bare MgO (100) substrate, Hf atom (bonded to 4 Cl, and to O of the surface) of intact adsorbed HfCl4, at a coverage of 0.71/nm² by r²SCAN+rVV10 (remark: a bond of the surface opens) -> bond length d(Hf-Cl) 2.42 angstrom, r(Hf_ads–O_surf) 1.92 angstrom, height above the topmost non-hydrogen atom of the adsorbate-free surface 2.4 angstrom